formula, symmetry, functional, volume [Å3/atom]
CoGa4, R-3m, r²SCAN+rVV10, 16.3
NbTe3, Cmcm, r²SCAN+rVV10, 26.9
LiCuGa2Se4, I-4, r²SCAN, 22.4
Zr5Sn4, P63/mcm, r²SCAN, 22.3